Simulation summary

Crystal, Symmetry, Case, Functional, Remark, Result
wurtzite aluminum nitride, #186, "W_Al, charge +2, spin 1/2, about Cs symmetry, nucleus: W with 4 N at 1.90 to 1.96 Å, part of the defect and with the most spin", hybrid DFT (HSE06), "transition-metal guests' couplings missed their lab check; much of the isotropic part may be the PAW potential's error; the PAW potential made test molecules' isotropic parts too large; the orbital term is left out, and may be large; the isotropic part lacks core polarization; in a test radical the isotropic part was over 25% off the all-electron value", tungsten-183 principal hyperfine parameter of least magnitude -77.6 MHz; ¹⁸³W A-tensor principal component with the second-largest absolute value -135 MHz; largest-magnitude principal value of the ¹⁸³W hyperfine tensor -183 MHz
interstitial H near the interface of ZrO2/SiO2 on Si(001), -, "2.4 Å into the amorphous ZrO2 from interface 2, the first interface of SiO2 with ZrO2, bonded to 1 O at charge +1, bonded to 2 Zr at charge -1", hybrid DFT (HSE06), one site in one model, "integrated spin density in charge state -1 0.00 μB; shortest bond length of the H atom, to Zr, charge state -1 2.021 Å; IAO charge of the H atom, charge state -1 -0.34 e"
the reactant complex of the gas-phase abstraction Rh(Me-amd)(CO)2 + Cl → Rh(CH3NC(CH2)NCH3)(CO)2 + HCl, -, "doublet; Me-amd: N,N'-dimethylacetamidinate", r2SCAN-D4//ωB97X-D3(BJ), not checked against measurements, enthalpy change from the free reactants at 298 K -187.0 kJ/mol
"hydroxylated monoclinic HfO2(-111) surface (2.3 terminal OH/nm², 2.3 bridging OH/nm²)", -, "Zr atom (in C4H12N2Zr; bonded to 2 N, and to 4 O of the surface) of the adsorbed product of the step O-H* + O-Zr(NMe2)3* → (O)2Zr(NMe2)2* + HNMe2 (earlier: Zr(NMe2)4 binds at O-H and loses NMe2 as HNMe2), adsorbate coverage of 0.76 per nm²", PBEsol ΔSCF on r2SCAN+rVV10 geometries, "its lab check passed, but had no case like this; its calibration, in a metal, may not carry over; the product may have lower forms; less sure for a transition metal in a compound", "Zr 3d5/2 binding energy (referenced to the vacuum level of the adsorbate-free surface, calibrated to one measured line) 185.27 eV"
gas-phase reaction SiHClI2 + HI → SiHI3 + HCl, -, -, transition-state theory with Eckart tunneling on PW6B95-D3(BJ)//ωB97X-D3(BJ), the same calculation in ωB97M-V missed its lab check on rates, log10 of the high-pressure-limit rate constant (cm³ molecule⁻¹ s⁻¹) at 100 °C -35.6; log10 of the high-pressure-limit rate constant (cm³ molecule⁻¹ s⁻¹) at 200 °C -30.9; log10 of the high-pressure-limit rate constant (cm³ molecule⁻¹ s⁻¹) at 300 °C -27.8; log10 of the high-pressure-limit rate constant (cm³ molecule⁻¹ s⁻¹) at 400 °C -25.6
overall reaction WBr5(g) + (5/3) (CH3)2NNH2(g) → W(s) + (5/3) CH3NCH2(g) + (5/6) N2(g) + 5 HBr(g), -, -, r2SCAN+rVV10//rev-vdW-DF2, "this method missed its lab check, putting depositions too far uphill", "electronic reaction energy ΔE_r 2.22 eV; ΔG_rxn (200 °C, each gas at 1 bar) -1.79 eV; ΔG_rxn (300 °C, each gas at 1 bar) -2.47 eV; ΔG_rxn (400 °C, each gas at 1 bar) -3.15 eV"
a shorted capacitor of polar (Pca21) Hf0.5Zr0.5O2 (001) between Ti-ended TiN(111) electrodes, -, "8 cation planes thick, ordered alloy, rock-salt TiN strained to fit the film, abrupt single-domain model, polarization counted from cubic fluorite, with 1 O added for each outermost cation at its top interface", RPBE on r2SCAN+rVV10 geometries, "not checked against measurements; a band edge is near the Fermi level in r2SCAN+rVV10, so carriers may spill into the film; electrons in the film probably pin an interface's barrier; such voltages were far off in lab checks, mostly with the wrong sign", "built-in potential difference at zero D field (electron SBH, top minus bottom) 0.35 V"
bare Cu2O(111), -, "Cl atom (bonded to Cu of the surface) of reacted Si(nPr)Cl3 (split into C3H7Cl2Si (on Cu and O) and Cl (on Cu)), coverage 0.81 per nm²", r2SCAN+rVV10, "another termination may be more stable; the surface is metastable, as it has a lower form; includes a rearrangement of the slab; other products may be lower", Cl–Cu bond length to the surface 2.10 Å; vertical offset Δz from the highest non-H atom of the pre-adsorption surface 1.3 Å
rhombohedral LAO, #167, "Vac_La–H_i pair, charge -2, C2 symmetry, local vibrational mode: the highest of 2, mainly a stretch of O-H", DFT (r2SCAN), -, ν_anh(0→1) of the uncoupled mode 3519 cm^-1; first overtone ν_02 (anharmonic) 6879 cm^-1; anharmonically corrected fundamental band position after H-to-D exchange 2591 cm^-1; anharmonic H/D frequency ratio 1.358; anharmonic frequency shift relative to the harmonic value -4.2 %
bixbyite indium(III) oxide, #206, "Co_In, charge -1, spin 3/2, on the In site with 6 O at a mean 2.19 Å, about C2 symmetry, nucleus: In with 6 O at 2.15 to 2.24 Å, 3.32 Å from the atom with the most spin, mean of 2 alike", r2SCAN on HSE06 geometries, "rough, as it's sensitive to the k-mesh; the isotropic part lacks core polarization", isotropic part of the ¹¹⁵In hyperfine interaction -12.1 MHz; anisotropic ¹¹⁵In hyperfine interaction constant b (A∥ = a + 2b) 0.33 MHz
cubic ruthenium aluminide (RuAl), #221, "kink in the [1-11]-oriented step on the (110) surface, ideal (1×1) termination, via the high-index (10 7 -2) face with a kink every 12.0 Å and 8.9-Å-wide terraces, the kink whose Al count falls 0.5 below that of the crystal and its terraces", DFT (PBEsol), -, "number of missing neighbors within 3.09 Å per kink, in excess of those of the straight step 0.67"
elementary step CH3N(C)CH2CH(CH3)O* + O* → CH3N(C)CH2C(CH3)O* + OH* on Ni(111), -, -, r2SCAN+rVV10//rev-vdW-DF2, the same calculation in rev-vdW-DF2 missed its lab check, activation barrier with respect to the separately adsorbed reactants 1.60 eV
unmodified niobium (110), -, "ordered monolayer of the amine C8H19N (R-NH2 → RNH2*, R = octyl), surface density 5.21 molecules per nm², 2 in each cell", optB88-vdW on rev-vdW-DF2 geometries, this kind of calculation missed its lab check; such changes were mostly too negative; noisy by about 0.05 eV, work function shift ΔΦ on coating -2.81 eV
"RuCp2 adsorbed on hydroxylated tetragonal SrTiO3(001), SrO-ended, with 3.3 OH that bridge two Sr and 3.3 lattice OH per nm²", -, "molecular adsorbate, areal density 0.83 nm⁻²", RPBE-D3//r2SCAN+rVV10, "not checked against measurements; the real surface's reconstruction is left out; the surface is metastable, as it has a lower form", binding energy to the surface (negative if bound) -0.95 eV
the reaction ScCp2Cl* → Sc(cyclo[CCHCHCHCH])CpCl* + H* on Al/Sc-terminated Al3Sc(111) precovered with 15.3 Al per nm², -, 2.03 nm² cell, optB88-vdW//rev-vdW-DF2, the same calculation in rev-vdW-DF2 missed its lab check on clean surfaces' barriers; the surface itself rearranges, TS energy vs. gas-phase reactant -0.37 eV
hexagonal AlTi2N, #194, Hf_Al, PBEsol on r2SCAN geometries, not checked against measurements, solution energy of Hf relative to bulk Hf and bulk Al 1.22 eV